Zr3NiIr2InGa2 (Amm2) by r2SCAN → V_zz(Ir) 41.8 ×10²¹ V/m², EFG asymmetry parameter η at the Ir site 0.14
ScHf2Ir9 (P4/mmm) by r2SCAN → V_zz(Hf) -0.60 ×10²¹ V/m²
Mn2FePt (I-4m2) by r2SCAN → V_zz(Pt) -19.0 ×10²¹ V/m², EFG asymmetry parameter η at the Pt site 0.00
TiFeRhPt (I-4m2) by r2SCAN → V_zz(Pt) 17.3 ×10²¹ V/m², EFG asymmetry parameter η at the Pt site 0.00
Ta2FePt9 (P4/mmm) by r2SCAN → V_zz(Ta) 1.41 ×10²¹ V/m², EFG asymmetry parameter η at the Ta site 0.60, Ta quadrupolar coupling magnitude 108 MHz, highest nuclear quadrupole resonance frequency of tantalum 22.3 MHz, V_zz(Fe) 13.4 ×10²¹ V/m², EFG asymmetry parameter η at the Fe site 0.10
MoNi3Pt3 (P63/m) by r2SCAN → V_zz(Pt) 11.8 ×10²¹ V/m², EFG asymmetry parameter η at the Pt site 0.07
La6Rh2Ir (P21/c) by r2SCAN → V_zz(Ir) -9.57 ×10²¹ V/m², EFG asymmetry parameter η at the Ir site 0.96, Ir quadrupolar coupling magnitude 189 MHz, highest nuclear quadrupole resonance frequency of iridium 108 MHz
Pd3Pt2Cu6 (R-3m) by r2SCAN → V_zz(Pt) 4.06 ×10²¹ V/m², EFG asymmetry parameter η at the Pt site 0.00
PbHg2TeO6 (R-3) by r2SCAN → V_zz(Pb) 1.72 ×10²¹ V/m², V_zz(Hg) 46.8 ×10²¹ V/m², EFG asymmetry parameter η at the Hg site 0.00, Hg quadrupolar coupling magnitude 438 MHz, highest nuclear quadrupole resonance frequency of mercury 219 MHz
Ti2CrIr (P4/mmm) by r2SCAN → V_zz(Ir) -15.8 ×10²¹ V/m², EFG asymmetry parameter η at the Ir site 0.00, Ir quadrupolar coupling magnitude 312 MHz, highest nuclear quadrupole resonance frequency of iridium 156 MHz
Y2Au4Al (R-3m) by r2SCAN → V_zz(Y) 0.06 ×10²¹ V/m²
LaNiIrGa2 (P4/nmm) by r2SCAN → V_zz(Ir) 27.9 ×10²¹ V/m², EFG asymmetry parameter η at the Ir site 0.00, Ir quadrupolar coupling magnitude 551 MHz, highest nuclear quadrupole resonance frequency of iridium 275 MHz
AgAuZn5 (P4/mmm) by r2SCAN → V_zz(Au) -12.6 ×10²¹ V/m², EFG asymmetry parameter η at the Au site 0.00, Au quadrupolar coupling magnitude 166 MHz, highest nuclear quadrupole resonance frequency of gold 83.0 MHz
La3AuAl3 (C2/m) by r2SCAN → V_zz(Au) 16.5 ×10²¹ V/m², EFG asymmetry parameter η at the Au site 0.28, Au quadrupolar coupling magnitude 218 MHz, highest nuclear quadrupole resonance frequency of gold 111 MHz
BaYPt2Ga2 (P-3m1) by r2SCAN → V_zz(Pt) 29.9 ×10²¹ V/m², EFG asymmetry parameter η at the Pt site 0.00
Pt (I4/mmm) by r2SCAN → V_zz(Pt) -0.80 ×10²¹ V/m², EFG asymmetry parameter η at the Pt site 0.00
Ca3AuAl3Sn2 (P-62m) by r2SCAN → V_zz(Au) -1.04 ×10²¹ V/m², EFG asymmetry parameter η at the Au site 0.00
KAuF6 (R-3m) by r2SCAN → V_zz(Au) 0.59 ×10²¹ V/m², EFG asymmetry parameter η at the Au site 0.00
Na4AgAuAs2 (C2/m) by r2SCAN → V_zz(Au) -47.9 ×10²¹ V/m², EFG asymmetry parameter η at the Au site 0.40, Au quadrupolar coupling magnitude 633 MHz, highest nuclear quadrupole resonance frequency of gold 325 MHz
Sn6PoSe5 (C2/m) by r2SCAN+rVV10 → V_zz(Po) 4.44 ×10²¹ V/m², EFG asymmetry parameter η at the Po site 0.95
Y2ScPt2 (P4/mbm) by r2SCAN → V_zz(Pt) -12.0 ×10²¹ V/m², EFG asymmetry parameter η at the Pt site 0.17
Au2HfTe3 (P21/m) by r2SCAN+rVV10 → V_zz(Hf) -6.65 ×10²¹ V/m², EFG asymmetry parameter η at the Hf site 0.11, Hf quadrupolar coupling magnitude 542 MHz, highest nuclear quadrupole resonance frequency of hafnium 116 MHz
BaAu3As3 (Pm-3n) by r2SCAN+rVV10 → V_zz(Au) 6.87 ×10²¹ V/m², EFG asymmetry parameter η at the Au site 0.00, Au quadrupolar coupling magnitude 90.9 MHz, highest nuclear quadrupole resonance frequency of gold 45.4 MHz
Sc8PtAg2 (C2/m) by r2SCAN → V_zz(Pt) -11.6 ×10²¹ V/m², EFG asymmetry parameter η at the Pt site 0.56